DFT results

Crystal & Symmetry & System & Theory & Remark & Surface energy [J/m2] \\
\hline
Sc$_{3}$Ni$_{3}$Zn & Cmcm & (131) facet, no spin & r²SCAN & - & 1.6 \\
Cu3SbS3 & P212121 & (021) surface & r2SCAN+rVV10 & - & 0.5 \\
Ag$_{8}$In & I4/mmm & (411) facet & r²SCAN & - & 0.9 \\
orthorhombic MgSiN2 & Pna21 & (210) surface & r²SCAN & may be polar & 2.3 \\
Zr$_{3}$GaC & Cmcm & (130) facet & r²SCAN & - & 1.9 \\
Zr$_{5}$Al$_{3}$ & I4/mcm & (321) facet & r²SCAN & - & 1.8 \\
Nb$_{5}$Si$_{3}$ & I4/mcm & (211) facet & r²SCAN & - & 2.6 \\
La$_{2}$Pt$_{3}$Ge & R-3m & (10-14) facet & r²SCAN & - & 1.0 \\